Relaxed structures from a DFT study of a Ga vacancy near the interface of SiO2 on GaN(1-100)

They can include metastable forms and reference structures, such as a clean host or a free molecule. Learned potentials proposed many of the starting structures, and made any amorphous part.

A periodic cell (Ga79H4N80O70Si35, charge +1, net moment 4 μB), relaxed in HSE06:
268
Lattice="12.7344 0 0 0 10.3688 0 -0.7418 0.9081 25.2844" pbc="T T T"
N 10.886 4.69 0.411
N 1.778 9.959 0.433
N 10.512 9.745 0.495
Ga 10.876 2.713 0.579
Ga 1.468 2.828 0.642
N 1.415 4.783 0.645
N 4.58 4.864 0.625
Ga 10.929 7.867 0.635
Ga 1.383 8.02 0.588
N 7.71 4.624 0.691
Ga 7.742 8.025 0.671
Ga 4.621 2.917 0.805
Ga 4.554 8.077 0.782
N 4.633 10.039 0.761
N 7.693 10.002 0.845
Ga 7.733 2.72 0.94
Ga 9.33 5.357 1.542
Ga 12.486 5.41 1.464
N 12.534 2.489 1.583
Ga 2.984 5.505 1.592
Ga 6.175 5.451 1.645
N 9.336 7.304 1.626
N 12.547 7.396 1.585
Ga 9.3 0.243 1.737
Ga 3.047 0.333 1.698
N 9.408 2.164 1.731
N 2.999 2.264 1.676
N 2.921 7.447 1.665
N 6.163 7.395 1.668
Ga 6.152 0.279 1.802
N 6.123 2.217 1.828
N 2.979 4.83 3.427
N 9.347 4.782 3.415
N 12.51 4.813 3.358
Ga 12.533 7.955 3.438
Ga 9.37 2.839 3.529
Ga 2.982 2.882 3.506
Ga 12.521 2.852 3.491
N 6.156 4.817 3.483
Ga 2.948 8.041 3.498
Ga 6.162 8.011 3.514
Ga 9.349 7.973 3.466
N 9.344 9.938 3.519
N 2.981 10.005 3.485
Ga 6.157 2.867 3.606
N 6.152 9.964 3.577
N 12.533 9.889 3.703
Ga 1.424 0.286 4.426
Ga 10.9 0.253 4.439
N 1.378 2.226 4.389
N 7.778 2.196 4.445
N 10.958 2.196 4.421
Ga 1.373 5.438 4.355
Ga 7.766 5.433 4.394
Ga 10.933 5.422 4.361
Ga 4.557 5.459 4.403
N 1.372 7.384 4.415
N 4.545 7.405 4.415
N 7.762 7.378 4.415
N 10.947 7.367 4.393
Ga 7.757 0.237 4.457
Ga 4.56 0.262 4.459
N 4.544 2.216 4.451
Ga 1.374 2.848 6.246
N 1.369 4.8 6.195
N 4.562 4.806 6.232
N 7.763 4.793 6.228
N 10.938 4.791 6.203
Ga 10.953 8.01 6.247
N 1.385 9.98 6.24
Ga 7.767 2.84 6.277
Ga 10.938 2.839 6.263
Ga 4.559 2.852 6.278
Ga 1.378 8.022 6.262
Ga 4.551 8.025 6.269
Ga 7.758 8.014 6.263
N 4.552 9.977 6.266
N 7.756 9.968 6.271
N 10.938 9.967 6.254
Ga 2.959 5.44 7.147
N -0.21 2.196 7.156
N 2.961 2.202 7.15
N 6.165 2.202 7.162
N 9.353 2.197 7.186
Ga 6.167 5.433 7.157
Ga 9.354 5.426 7.163
Ga 12.52 5.433 7.155
N -0.197 7.386 7.2
N 2.959 7.391 7.2
N 6.15 7.384 7.165
N 9.363 7.377 7.158
Ga -0.203 10.609 7.175
Ga 2.968 10.617 7.186
Ga 6.152 10.613 7.172
Ga 9.348 10.61 7.183
Ga -0.221 2.837 8.992
Ga 2.966 2.84 8.98
Ga 6.167 2.843 8.999
Ga 9.342 2.836 9.033
N -0.219 4.794 8.988
N 2.957 4.797 8.97
N 6.171 4.795 8.989
N 9.353 4.786 8.997
Ga 6.144 8.016 9.013
Ga 9.37 8.015 8.998
N -0.203 9.966 8.996
N 2.962 9.97 9
N 6.146 9.967 8.985
N 9.35 9.971 9
Ga -0.178 8.017 9.066
Ga 2.959 8.025 9.067
N 1.372 2.177 9.859
N 4.569 2.185 9.868
N 10.935 2.2 9.939
Ga 4.561 5.441 9.882
Ga 7.768 5.406 9.942
Ga 1.372 5.455 9.912
N 7.764 7.359 9.861
Ga 1.382 10.58 9.947
Ga 4.556 10.593 9.922
Ga 7.735 10.624 9.888
Ga 10.946 10.608 9.919
N 7.74 2.211 9.953
Ga 10.931 5.413 9.956
N 4.553 7.39 9.981
N 10.954 7.367 9.95
N 1.402 7.399 10.077
Ga 1.378 2.868 11.641
Ga 4.556 2.843 11.672
N 1.361 4.83 11.715
N 4.562 4.8 11.678
Ga 7.773 8.032 11.651
N 4.534 9.955 11.733
N 7.721 9.977 11.679
N 10.949 9.95 11.727
Ga 7.713 2.831 11.822
Ga 10.942 2.846 11.782
N 7.786 4.773 11.795
N 10.907 4.793 11.8
Ga 10.959 8.002 11.78
N 1.386 9.928 11.762
Ga 4.576 8.021 11.854
Ga 1.413 8.009 12.025
N 2.95 2.223 12.516
N -0.162 2.142 12.607
N 9.339 2.143 12.639
N 6.251 7.328 12.609
N 9.321 7.417 12.647
Ga 9.326 10.578 12.599
N 6.091 2.136 12.725
Ga 2.984 5.406 12.656
Ga 6.147 5.373 12.656
Ga -0.202 10.541 12.698
Ga 6.135 10.541 12.676
Ga 2.961 10.612 12.723
Ga -0.213 5.364 12.751
Ga 9.341 5.438 12.809
N -0.242 7.318 12.907
N 3.101 7.362 13.103
H 9.37 2.418 13.621
Si 0.039 2.755 14.24
Si 2.891 2.857 14.16
O -0.189 4.333 14.246
O 2.878 4.44 14.151
O 5.985 4.4 14.178
O 6.097 9.526 14.19
O 9.162 9.766 14.19
H 2.883 10.277 14.204
Si 5.751 2.832 14.331
Si 6.374 7.958 14.257
Si 9.217 8.174 14.255
O -0.226 9.604 14.266
Si 12.149 8.069 14.516
O 9.454 5.021 14.58
O 1.506 2.291 14.775
O 4.267 2.347 14.814
O 5.211 7.067 14.939
Si 3.635 7.471 14.887
O 7.83 7.592 14.887
O 10.605 7.745 14.933
O 11.652 1.917 15.041
O 6.653 2.146 15.442
O 3.69 8.906 15.677
O 2.853 6.441 15.845
O 0.157 7.379 15.761
Si 9.35 4.698 16.149
O 7.889 4.131 16.504
Si 11.364 2.289 16.582
O 10.365 3.521 16.58
Si 7.267 2.696 16.824
O 8.25 1.474 17.122
O 0.024 2.73 17.249
O 9.616 5.857 17.238
Si 3.89 9.16 17.28
O 10.782 1.024 17.394
Si 0.091 7.577 17.381
Si 2.783 6.412 17.476
O 0.387 9.153 17.589
O 2.784 10.287 17.637
O 1.243 6.582 17.933
O 3.62 7.71 17.963
O 5.274 9.629 18.003
O 6.317 2.944 18.088
Si 9.363 1.059 18.168
O 3.419 5.101 18.166
O 11.479 7.269 18.196
Si 1.432 9.99 18.473
Si 10.114 6.52 18.614
Si 0.43 2.511 18.793
O 9.033 10 18.762
O 0.809 0.973 19.046
O 1.638 3.471 19.117
O 8.928 7.487 19.123
O 9.411 2.206 19.313
Si 3.103 4.018 19.336
O 4.146 2.8 19.361
Si 5.726 2.549 19.524
Si 5.624 9.839 19.596
O 11.945 2.939 19.742
O 1.831 9.03 19.684
Si 8.549 8.885 19.802
O 6.024 1.01 19.856
O 10.419 5.579 19.926
O 6.941 8.978 20.026
Si 10.599 2.373 20.396
O 4.319 9.531 20.528
O 6.354 3.411 20.754
O 3.145 4.646 20.818
Si 2.918 8.756 20.819
O 10.919 0.891 20.923
O 3.287 7.205 20.874
O 8.158 5.296 21.164
O 5.478 5.835 21.215
O 9.43 9.08 21.168
Si 9.756 5.043 21.307
O 10.084 3.461 21.472
Si 6.673 4.783 21.535
Si 3.879 5.88 21.508
O 12.064 8.956 21.747
Si 10.723 9.882 21.731
O 2.072 9.099 22.149
O 10.34 5.712 22.705
Si 0.585 9.26 22.755
O 0.343 10.863 23.049
O 3.495 5.811 23.096
O 6.67 4.694 23.165
O 10.518 10.39 23.253
O 8.154 11.1 23.647
O 2.711 0.986 23.664
O 5.444 11.135 23.831
O 8.275 6.602 23.942
Si 1.186 1.311 24.111
Si 9.877 6.434 24.081
O 5.636 6.853 24.141
O 0.524 8.428 24.138
Si 9.672 1.003 24.156
Si 6.893 5.868 24.239
Si 4.059 1.358 24.444
O 10.162 2.501 24.417
O 0.768 2.825 24.359
Si 4.044 6.642 24.352
O 10.471 7.877 24.36
H 7.096 8.747 24.442
Si 6.867 1.211 24.488
O 4.097 2.946 24.545
O 3.467 8.113 24.514
O 7.028 2.771 24.661
H 0.699 6.05 24.972

A periodic cell (Ga79H4N80O70Si35, net moment 3 μB), relaxed in HSE06:
268
Lattice="12.7344 0 0 0 10.3688 0 -0.7418 0.9081 25.2844" pbc="T T T"
N 10.887 4.686 0.411
N 10.513 9.746 0.494
N 1.606 10.025 0.523
Ga 10.883 2.702 0.576
Ga 1.464 2.788 0.625
N 4.578 4.851 0.628
Ga 10.944 7.875 0.641
Ga 1.389 8.14 0.591
N 7.712 4.616 0.695
N 1.413 4.759 0.652
Ga 7.736 8.02 0.679
Ga 4.604 2.894 0.806
Ga 4.532 8.085 0.787
N 4.632 10.033 0.786
Ga 7.727 2.708 0.941
N 7.687 9.994 0.855
Ga 9.336 5.354 1.54
Ga 12.502 5.417 1.458
N 12.531 2.468 1.578
Ga 6.167 5.443 1.644
Ga 2.97 5.504 1.585
N 9.337 7.299 1.629
N 12.55 7.386 1.587
Ga 9.299 0.237 1.732
Ga 2.96 0.284 1.657
N 2.999 2.247 1.68
N 9.406 2.159 1.731
N 2.917 7.433 1.673
N 6.157 7.385 1.671
Ga 6.134 0.273 1.803
N 6.124 2.212 1.835
N 2.979 4.819 3.431
N 9.348 4.777 3.418
N 12.511 4.806 3.363
Ga 12.536 7.952 3.424
Ga 9.371 2.833 3.524
Ga 12.525 2.844 3.473
Ga 2.981 2.867 3.488
N 6.157 4.811 3.488
Ga 2.948 8.035 3.49
Ga 6.159 8.006 3.509
Ga 9.351 7.968 3.461
N 9.344 9.934 3.52
N 2.982 9.995 3.492
Ga 6.154 2.861 3.604
N 6.154 9.958 3.586
N 12.531 9.88 3.707
Ga 1.373 5.431 4.347
Ga 10.904 0.249 4.429
Ga 1.425 0.275 4.41
Ga 4.552 0.255 4.445
N 1.376 2.218 4.391
N 7.78 2.192 4.449
N 10.959 2.192 4.421
Ga 7.767 5.43 4.388
Ga 10.94 5.419 4.352
Ga 4.552 5.453 4.396
N 1.371 7.376 4.419
N 4.546 7.398 4.422
N 7.763 7.375 4.417
N 10.949 7.363 4.396
Ga 7.756 0.233 4.451
N 4.544 2.211 4.456
Ga 1.375 2.843 6.234
N 1.37 4.796 6.199
N 4.563 4.803 6.236
N 7.764 4.792 6.23
N 10.939 4.79 6.205
Ga 10.955 8.009 6.238
N 1.386 9.979 6.242
Ga 4.558 2.849 6.27
Ga 7.768 2.838 6.272
Ga 10.941 2.837 6.254
Ga 1.378 8.021 6.252
Ga 4.551 8.024 6.262
Ga 7.759 8.013 6.256
N 4.554 9.976 6.268
N 7.758 9.966 6.274
N 10.938 9.966 6.255
Ga 2.959 5.438 7.141
Ga 12.522 5.432 7.148
N -0.21 2.195 7.157
N 2.961 2.2 7.152
N 6.166 2.201 7.165
N 9.355 2.197 7.188
Ga 6.167 5.433 7.15
Ga 9.356 5.425 7.156
N -0.196 7.385 7.203
N 2.96 7.39 7.203
N 6.151 7.383 7.168
N 9.364 7.377 7.159
Ga -0.201 10.607 7.166
Ga 2.968 10.614 7.178
Ga 6.152 10.612 7.163
Ga 9.35 10.609 7.176
Ga -0.22 2.838 8.984
Ga 2.967 2.841 8.973
Ga 6.168 2.844 8.993
Ga 9.344 2.838 9.027
N -0.218 4.796 8.99
N 2.958 4.799 8.972
N 6.173 4.797 8.99
N 9.355 4.788 8.998
Ga 6.145 8.018 9.006
Ga 9.371 8.017 8.991
N -0.202 9.967 8.996
N 2.964 9.972 9.001
N 6.148 9.969 8.985
N 9.351 9.973 9.001
Ga -0.177 8.018 9.058
Ga 2.961 8.026 9.06
N 1.373 2.18 9.859
N 4.571 2.188 9.868
N 10.936 2.202 9.939
Ga 4.562 5.443 9.876
Ga 7.769 5.408 9.936
Ga 1.373 5.457 9.908
N 7.766 7.361 9.862
Ga 1.383 10.582 9.94
Ga 4.557 10.596 9.915
Ga 7.736 10.626 9.881
Ga 10.948 10.61 9.913
N 7.742 2.214 9.953
Ga 10.932 5.415 9.95
N 4.554 7.393 9.981
N 10.956 7.37 9.951
N 1.403 7.402 10.078
Ga 1.379 2.872 11.636
Ga 7.774 8.036 11.647
Ga 4.557 2.847 11.667
N 1.363 4.834 11.715
N 4.564 4.804 11.677
N 4.536 9.959 11.731
N 7.722 9.98 11.677
N 10.95 9.954 11.726
Ga 7.715 2.835 11.816
Ga 10.944 2.849 11.777
N 7.788 4.777 11.795
N 10.909 4.797 11.8
Ga 4.578 8.024 11.847
Ga 10.96 8.005 11.775
N 1.387 9.932 11.761
Ga 1.413 8.012 12.017
N 2.952 2.227 12.514
N -0.161 2.147 12.606
N 9.34 2.147 12.638
N 6.252 7.333 12.609
N 9.322 7.422 12.646
Ga 9.328 10.582 12.594
N 6.093 2.14 12.724
Ga -0.212 5.368 12.748
Ga 2.986 5.411 12.652
Ga 6.149 5.377 12.652
Ga -0.2 10.545 12.694
Ga 6.136 10.545 12.671
Ga 2.963 10.616 12.718
Ga 9.344 5.441 12.807
N -0.24 7.322 12.907
N 3.104 7.367 13.102
H 9.371 2.42 13.62
O 2.881 4.445 14.149
Si 0.04 2.759 14.237
Si 2.893 2.861 14.156
O -0.186 4.337 14.245
O 5.986 4.405 14.177
O 6.099 9.532 14.188
O 9.163 9.771 14.186
H 2.887 10.283 14.2
Si 5.753 2.838 14.328
Si 6.375 7.963 14.254
Si 9.218 8.179 14.252
O -0.225 9.61 14.264
Si 12.15 8.075 14.514
O 9.459 5.03 14.581
O 1.508 2.297 14.773
O 4.269 2.353 14.813
O 5.213 7.073 14.939
Si 3.637 7.478 14.884
O 7.832 7.598 14.885
O 10.606 7.752 14.932
O 11.654 1.921 15.039
O 6.656 2.154 15.441
O 3.694 8.911 15.678
O 2.852 6.446 15.839
O 0.157 7.388 15.762
Si 9.356 4.704 16.15
O 7.894 4.138 16.502
Si 11.367 2.289 16.581
O 10.373 3.525 16.578
Si 7.269 2.704 16.823
O 8.254 1.485 17.121
O 0.031 2.724 17.246
O 9.624 5.86 17.24
Si 3.893 9.16 17.285
O 10.781 1.025 17.388
Si 0.094 7.582 17.383
Si 2.784 6.411 17.471
O 0.395 9.154 17.596
O 2.788 10.287 17.639
O 1.244 6.58 17.927
O 3.623 7.706 17.957
O 5.277 9.624 18.007
O 6.315 2.954 18.082
Si 9.364 1.064 18.17
O 3.421 5.097 18.15
O 11.481 7.274 18.195
Si 1.44 9.989 18.485
Si 10.116 6.524 18.62
Si 0.436 2.511 18.793
O 9.025 10.003 18.751
O 0.816 0.975 19.048
O 1.645 3.473 19.105
O 8.927 7.493 19.115
O 9.417 2.209 19.313
Si 3.106 4.026 19.335
O 4.152 2.81 19.364
Si 5.732 2.555 19.524
Si 5.626 9.843 19.603
O 11.947 2.946 19.731
O 1.846 9.026 19.688
O 6.033 1.015 19.84
Si 8.555 8.891 19.804
O 10.422 5.587 19.929
O 6.946 8.984 20.03
Si 10.608 2.373 20.399
O 4.32 9.549 20.532
O 6.368 3.411 20.748
O 3.139 4.671 20.805
Si 2.919 8.77 20.845
O 10.933 0.888 20.906
O 3.313 7.224 20.886
O 8.162 5.296 21.159
O 5.482 5.825 21.213
O 9.449 9.084 21.154
Si 9.761 5.048 21.315
O 10.092 3.465 21.467
Si 6.68 4.78 21.541
Si 3.884 5.888 21.518
Si 10.741 9.888 21.736
O 12.076 8.962 21.763
O 2.068 9.11 22.16
O 10.343 5.718 22.705
Si 0.586 9.271 22.802
O 3.496 5.807 23.098
O 0.326 10.856 23.104
O 6.679 4.681 23.165
O 10.496 10.407 23.24
O 2.667 0.979 23.722
O 8.136 11.082 23.658
O 5.422 11.117 23.841
O 8.274 6.586 23.936
Si 9.877 6.434 24.091
O 5.636 6.833 24.135
Si 9.656 1.009 24.16
Si 1.125 1.279 24.245
Si 6.894 5.855 24.247
O 0.528 8.409 24.162
O 0.808 2.857 24.32
O 10.111 2.521 24.394
Si 4.042 6.633 24.363
O 10.452 7.885 24.357
Si 6.844 1.196 24.495
Si 4.027 1.338 24.462
O 3.479 8.107 24.516
H 7.09 8.728 24.452
O 4.127 2.93 24.553
O 7.021 2.757 24.664
H 0.696 6.04 24.984

A periodic cell (Ga79H4N80O70Si35, net moment 1 μB), relaxed in HSE06:
268
Lattice="12.7344 0 0 0 10.3688 0 -0.7418 0.9081 25.2844" pbc="T T T"
N 10.886 4.688 0.412
N 10.51 9.746 0.495
N 1.607 10.023 0.521
Ga 10.88 2.704 0.578
Ga 1.464 2.786 0.624
N 4.577 4.85 0.629
Ga 10.942 7.874 0.642
Ga 1.391 8.143 0.59
N 7.71 4.617 0.697
N 1.411 4.758 0.653
Ga 7.734 8.021 0.681
Ga 4.602 2.893 0.808
Ga 4.53 8.085 0.788
N 4.633 10.033 0.785
Ga 7.725 2.709 0.943
N 7.687 9.995 0.856
Ga 9.334 5.355 1.541
Ga 12.501 5.418 1.459
N 12.528 2.473 1.581
Ga 6.165 5.443 1.645
Ga 2.969 5.503 1.587
N 9.335 7.3 1.63
N 12.548 7.387 1.587
Ga 9.297 0.238 1.733
Ga 2.958 0.282 1.654
N 2.998 2.246 1.681
N 9.405 2.16 1.734
N 2.916 7.432 1.675
N 6.156 7.385 1.673
Ga 6.133 0.273 1.804
N 6.123 2.212 1.837
N 2.978 4.819 3.433
N 9.347 4.778 3.42
N 12.51 4.807 3.365
Ga 12.535 7.951 3.424
Ga 9.369 2.834 3.526
Ga 12.524 2.846 3.477
Ga 2.979 2.866 3.489
N 6.155 4.811 3.49
Ga 2.947 8.035 3.491
Ga 6.157 8.006 3.51
Ga 9.349 7.968 3.462
N 9.342 9.935 3.522
N 2.98 9.995 3.492
Ga 6.153 2.861 3.606
N 6.153 9.957 3.587
N 12.528 9.88 3.714
Ga 1.372 5.432 4.348
Ga 1.425 0.276 4.412
Ga 4.55 0.255 4.445
Ga 10.9 0.251 4.433
N 1.374 2.218 4.392
N 10.958 2.193 4.423
Ga 7.765 5.43 4.389
Ga 10.938 5.42 4.354
Ga 4.55 5.453 4.397
N 1.369 7.377 4.421
N 4.545 7.398 4.424
N 7.761 7.375 4.419
N 10.947 7.364 4.398
Ga 7.754 0.233 4.453
N 4.543 2.211 4.457
N 7.778 2.193 4.451
Ga 1.373 2.844 6.236
N 1.368 4.796 6.201
N 4.562 4.803 6.238
N 7.763 4.792 6.232
N 10.937 4.79 6.207
Ga 10.953 8.009 6.24
N 1.384 9.979 6.244
Ga 4.557 2.849 6.271
Ga 7.766 2.838 6.274
Ga 10.939 2.838 6.256
Ga 1.377 8.021 6.253
Ga 4.55 8.024 6.263
Ga 7.757 8.013 6.257
N 4.552 9.976 6.269
N 7.757 9.967 6.276
N 10.936 9.966 6.258
Ga 2.958 5.438 7.142
N 2.959 2.2 7.153
N 6.164 2.201 7.166
N 9.354 2.197 7.19
N 12.523 2.195 7.159
Ga 6.165 5.433 7.152
Ga 9.354 5.426 7.158
Ga 12.521 5.432 7.15
N -0.198 7.385 7.204
N 2.958 7.39 7.205
N 6.149 7.383 7.169
N 9.363 7.377 7.161
Ga -0.203 10.608 7.168
Ga 2.966 10.614 7.179
Ga 6.15 10.612 7.165
Ga 9.348 10.61 7.179
Ga -0.221 2.838 8.986
Ga 2.965 2.841 8.975
Ga 6.167 2.844 8.995
Ga 9.342 2.838 9.029
N -0.219 4.796 8.992
N 2.957 4.799 8.974
N 6.171 4.797 8.992
N 9.353 4.788 8.999
Ga 6.144 8.018 9.008
Ga 9.37 8.017 8.992
N -0.204 9.968 8.997
N 2.962 9.972 9.002
N 6.146 9.969 8.987
N 9.349 9.973 9.003
Ga -0.179 8.019 9.06
Ga 2.959 8.026 9.061
N 1.372 2.18 9.861
N 4.569 2.188 9.87
N 10.935 2.202 9.941
Ga 4.56 5.443 9.878
Ga 7.768 5.408 9.938
Ga 1.372 5.457 9.909
N 7.764 7.361 9.863
Ga 1.381 10.582 9.941
Ga 4.555 10.596 9.916
Ga 7.734 10.626 9.883
Ga 10.946 10.61 9.915
N 7.74 2.214 9.955
Ga 10.931 5.415 9.952
N 4.552 7.393 9.983
N 10.954 7.37 9.953
N 1.402 7.402 10.08
Ga 1.378 2.872 11.638
Ga 7.773 8.036 11.648
Ga 4.555 2.847 11.669
N 1.362 4.835 11.717
N 4.563 4.804 11.679
N 4.534 9.959 11.733
N 7.721 9.981 11.678
N 10.949 9.954 11.728
Ga 7.714 2.835 11.818
Ga 10.942 2.849 11.779
N 7.787 4.777 11.797
N 10.907 4.797 11.802
Ga 4.576 8.024 11.849
Ga 10.959 8.005 11.777
N 1.386 9.932 11.762
Ga 1.412 8.013 12.018
N 2.951 2.228 12.516
N -0.162 2.147 12.608
N 9.339 2.147 12.64
N 6.251 7.333 12.61
N 9.321 7.422 12.648
Ga 9.326 10.582 12.595
N 6.092 2.14 12.725
Ga -0.213 5.369 12.749
Ga 2.985 5.411 12.654
Ga 6.147 5.377 12.653
Ga -0.202 10.545 12.695
Ga 6.135 10.545 12.672
Ga 2.962 10.616 12.72
Ga 9.342 5.441 12.809
N -0.241 7.322 12.909
N 3.103 7.367 13.104
H 9.37 2.42 13.622
Si 0.039 2.759 14.239
Si 2.892 2.861 14.158
O -0.187 4.338 14.246
O 2.88 4.445 14.151
O 5.985 4.405 14.178
O 6.097 9.532 14.189
O 9.161 9.771 14.188
H 2.887 10.283 14.202
Si 5.752 2.837 14.33
Si 6.374 7.963 14.256
Si 9.217 8.179 14.254
O -0.227 9.611 14.266
Si 12.149 8.075 14.516
O 9.458 5.03 14.583
O 1.507 2.297 14.774
O 4.268 2.353 14.814
O 5.212 7.073 14.941
Si 3.636 7.478 14.886
O 7.83 7.598 14.887
O 10.604 7.753 14.934
O 11.652 1.922 15.042
O 6.655 2.152 15.442
O 3.693 8.911 15.68
O 2.85 6.446 15.841
O 0.156 7.389 15.765
Si 9.356 4.704 16.152
O 7.894 4.136 16.503
Si 11.368 2.292 16.584
O 10.374 3.529 16.582
Si 7.27 2.702 16.824
O 8.258 1.484 17.119
O 0.033 2.726 17.247
O 9.62 5.862 17.242
Si 3.892 9.16 17.287
O 10.783 1.028 17.393
Si 0.092 7.582 17.385
Si 2.782 6.412 17.473
O 0.393 9.156 17.599
O 2.786 10.287 17.64
O 1.242 6.581 17.929
O 3.622 7.706 17.959
O 5.276 9.624 18.01
O 6.318 2.949 18.084
Si 9.364 1.063 18.171
O 3.418 5.096 18.152
O 11.479 7.274 18.197
Si 1.439 9.99 18.487
Si 10.114 6.524 18.622
O 9.025 10.001 18.749
Si 0.435 2.513 18.795
O 0.816 0.976 19.05
O 1.642 3.475 19.113
O 8.925 7.492 19.119
O 9.413 2.206 19.316
Si 3.106 4.025 19.336
O 4.149 2.807 19.358
Si 5.729 2.554 19.524
Si 5.624 9.842 19.606
O 11.942 2.946 19.728
O 1.844 9.027 19.691
O 6.029 1.014 19.845
Si 8.554 8.892 19.805
O 10.421 5.586 19.93
O 6.946 8.984 20.032
Si 10.606 2.372 20.4
O 4.319 9.544 20.535
O 6.362 3.413 20.748
O 3.146 4.665 20.807
Si 2.917 8.766 20.846
O 10.935 0.888 20.907
O 3.308 7.219 20.882
O 8.161 5.293 21.16
O 5.483 5.83 21.216
O 9.448 9.087 21.156
Si 9.76 5.047 21.316
O 10.092 3.464 21.469
Si 6.678 4.781 21.542
Si 3.884 5.887 21.518
Si 10.741 9.888 21.738
O 12.075 8.96 21.765
O 2.067 9.102 22.163
O 10.341 5.717 22.706
Si 0.585 9.267 22.804
O 3.495 5.808 23.098
O 0.329 10.852 23.105
O 6.677 4.681 23.166
O 10.497 10.408 23.242
O 2.67 0.982 23.718
O 8.136 11.084 23.658
O 5.424 11.119 23.84
O 8.272 6.585 23.936
Si 9.875 6.434 24.091
O 5.634 6.832 24.137
Si 9.656 1.009 24.161
Si 1.128 1.274 24.248
Si 6.892 5.854 24.247
O 0.524 8.404 24.164
O 0.808 2.854 24.321
O 10.113 2.52 24.398
Si 4.041 6.632 24.364
O 10.448 7.886 24.357
Si 6.845 1.197 24.496
Si 4.027 1.339 24.461
O 3.478 8.106 24.518
H 7.087 8.728 24.453
O 4.129 2.93 24.555
O 7.024 2.758 24.666
H 0.695 6.041 24.986
